Computed values

When Ti13Pt19N6 (Pm-3m) is calculated with r2SCAN, the shear modulus is 99 GPa and the Young's modulus of elasticity is 262 GPa.

We ran r2SCAN on Ru₂AlSi₂ (P4/mmm) and found that its shear modulus is 118 GPa and its Young's modulus of elasticity is 297 GPa.

When Pt₉Au₅GeB₂ (P31m) is calculated with LDA, the shear modulus is 46 GPa and the Young's modulus of elasticity is 130 GPa.

When VCoPt₂ (I4/mmm) is calculated with r2SCAN, the shear modulus is 89 GPa and the Young's modulus of elasticity is 235 GPa.

We ran PBEsol on TaNbMo₂B₄ (Pm) and found that its shear modulus is 206 GPa and its Young's modulus of elasticity is 506 GPa.

When BaSrCa₅Bi₂SiO₆ (Fmm2) is calculated with r2SCAN, the shear modulus is 33 GPa and the Young's modulus of elasticity is 82 GPa.

When cinnabar (HgS) is calculated with r2SCAN+rVV10, the shear modulus is 15 GPa and the Young's modulus of elasticity is 37 GPa.

We ran r2SCAN on La₂Fe₁₄B (P4₂/mnm) and found that its shear modulus is 60 GPa and its Young's modulus of elasticity is 155 GPa.

We ran vdW-DF-cx on Ba₂As (R3̄m) and found that its shear modulus is 5.5 GPa and its Young's modulus of elasticity is 14.3 GPa.

When KMn₂(PO₄)₃ (R3̄c) is calculated with r2SCAN+U, the shear modulus is 69 GPa and the Young's modulus of elasticity is 175 GPa.

We ran r2SCAN+rVV10 on Ca2BeAs2 (Ibam) and found that its shear modulus is 39 GPa and its Young's modulus of elasticity is 97 GPa.

When NaLaSe₂ (I4₁/amd) is calculated with r2SCAN+rVV10, the shear modulus is 25 GPa and the Young's modulus of elasticity is 63 GPa.

When Sr₁₂Bi₁₁Cu₁₂CmS₃₆ (Pm) is calculated with r2SCAN, the shear modulus is 28 GPa and the Young's modulus of elasticity is 71 GPa.

We ran r2SCAN on Pa3AsN4 (R-3m) and found that its shear modulus is 91 GPa and its Young's modulus of elasticity is 235 GPa.

We ran r2SCAN+rVV10 on GeSi2C3 (Cmc21) and found that its shear modulus is 188 GPa and its Young's modulus of elasticity is 438 GPa.

We ran r2SCAN on MnGeO₄ (P4/m) and found that its shear modulus is 57 GPa and its Young's modulus of elasticity is 151 GPa.